Computed values

Within transition-state theory on ωB97M-V//r²SCAN+rVV10, the reaction O-Mn(EtCp)* + H2O → O-Mn(OH)* + EtCpH (co-reactant's ligand exchange; following O-H* + Mn(EtCp)2 → O-Mn(EtCp)* + EtCpH; the grafted Mn is bonded to one O and one OH of the surface) on α-cristobalite SiO2(101) surface with a single-silanol density of 4.9 nm⁻² (1.63 nm² cell) (remark: r2SCAN+rVV10 missed its lab check on barriers; the products lie above the transition state) is found to have a log10 of the rate of crossing the barrier in s⁻¹ (from the gas at 1 Torr, per free site, 100 °C) of 0.9, a log10 of the rate of crossing the barrier in s⁻¹ (from the gas at 1 Torr, per free site, 200 °C) of 1.0, a log10 of the rate of crossing the barrier in s⁻¹ (from the gas at 1 Torr, per free site, 300 °C) of 1.2, a log10 of the rate of crossing the barrier in s⁻¹ (from the gas at 1 Torr, per free site, 400 °C) of 1.3, a log10 of the rate constant of crossing the barrier in s⁻¹ (from the adsorbed state, 100 °C) of 1.4 and a log10 of the rate constant of crossing the barrier in s⁻¹ (from the adsorbed state, 200 °C) of 3.6.
W on Hf's site next to a vacancy of Hf in monoclinic HfO2 [P21/c] (charge -3, spin 1/2, about C1 symmetry, nucleus: O with 3 Hf at 2.08 to 2.27 Å and 1 W at 2.31 Å, 2.31 Å from the atom with the most spin) was studied in PBEsol on HSE06 geometries, where its isotropic ¹⁷O hyperfine coupling a equals -2.90 MHz, its axial ¹⁷O hyperfine coupling b (A∥ = a + 2b) equals -3.15 MHz, its quadrupole coupling eQVzz/h of ¹⁷O equals -1.19 MHz and its net spin on the atom (in its Voronoi cell) equals 0.030 electrons.